Simulation summary

Q: What does r2SCAN on HSE06 geometries give for Si on Hf's site in HfSiO4 (I41/amd) (charge +2, spin 1, about C1 symmetry, nucleus: O with 1 Si at 1.67 Å and 1 Hf at 2.15 Å, 2.85 Å from the atom with the most spin) (remark: a lower, rearranged state exists)?
A: The ¹⁷O quadrupole coupling constant is -9.92 MHz and the ∫(ρ↑ − ρ↓) dV over the atom's Voronoi cell is 0.634 electrons.